First-principles data

With r²SCAN, we obtain for BaAuNpO6 (C2, no. 5) a ΔHf of -2.1 eV atom⁻¹.

Calculations on Rb2NaEuBr6 (Fm-3m, no. 225) with r2SCAN+rVV10 yield a ΔHf of -1.9 eV atom⁻¹.

With r2SCAN+U, we obtain for KMnNpCl6 (P-31c, no. 163) a ΔHf of -2.1 eV atom⁻¹.

Calculations on TaPd5 (Cmmm, no. 65) with r²SCAN yield a ΔHf of -0.4 eV atom⁻¹.

Calculations on C22H22N4 (P-1, no. 2) with r2SCAN+rVV10 yield a ΔHf of 0.0 eV atom⁻¹.

Calculations on BaInGa2Sn (Imm2, no. 44) with r²SCAN yield a ΔHf of -0.5 eV atom⁻¹.

Calculations on BaAgGa3 (I4mm) with r²SCAN yield a ΔHf of -0.4 eV atom⁻¹.

Calculations on Na2SrCaCl6 (R3, no. 146) with r2SCAN+rVV10 yield a ΔHf of -2.5 eV atom⁻¹.

With r²SCAN, we obtain for MgZrIrIn (F-43m, no. 216) a ΔHf of -0.6 eV atom⁻¹.

With r2SCAN+rVV10, we obtain for BaPtAuSb2 (P21/m) a ΔHf of -0.8 eV atom⁻¹.

Calculations on BaMg3Ag2 (C2/m, no. 12) with r²SCAN yield a ΔHf of -0.2 eV atom⁻¹.

Calculations on Ba2Au3In4Sb (P-4m2, no. 115) with r²SCAN yield a ΔHf of -0.6 eV atom⁻¹.